Computed values

We ran r²SCAN on a Hg-on-Al substitution (HgAl) in W6IrAl (space group Pm-3, no. 200) (on 1 of 4 sublattice sites) and found that its density of states within about 0.4 eV of the Fermi level is 0.726 states/eV per atom.
When a neutral Zr-on-Ag antisite defect (ZrAg) in Zr2AgAl (space group P4/mmm, no. 123) (32-atom host supercell) is calculated with r²SCAN+D3(BJ)-ATM, the density of states within about 0.4 eV of the Fermi level is 0.742 states/eV per atom.
We ran SG4 on YPd4Zn8 (space group C2/m, no. 12) and found that its density of states within about 0.4 eV of the Fermi level is 0.442 states/eV per atom.
We ran r²SCAN on a Zn-on-Mg substitution (ZnMg) in MgTiFe4 (space group F-43m, no. 216) (on 1 of 4 sublattice sites) (remark: doubtful) and found that its density of states within about 0.4 eV of the Fermi level is 0.779 states/eV per atom, its spin polarisation near the Fermi level is -47.50 %, its net spin moment of the cell is 30.23 μB and its largest spin moment on one atom is 2.518 μB.
When Ga substituting for Ir in Cr3Ir (space group Pm-3n) (1 in 8) is calculated with HSE06 (remark: doubtful: the cells may differ in a second way, such as a distortion that only some of them made, so their differences needn't come from the stated change), the density of states within about 0.4 eV of the Fermi level is 0.741 states/eV per atom.
We ran r²SCAN+rVV10 on RhNiAuIn (space group F-43m, no. 216) and found that its density of states within about 0.4 eV of the Fermi level is 0.588 states/eV per atom.
We ran optB88-vdW on a neutral W-on-Se antisite (next to 2 Mo and 1 V) in WMo2VSe8 (space group Pmm2) (24-atom cell) and found that its density of states within about 0.4 eV of the Fermi level is 0.102 states/eV per atom.
We ran HSE06 on Sc2RuBi (space group P4/mmm) and found that its density of states within about 0.4 eV of the Fermi level is 0.263 states/eV per atom.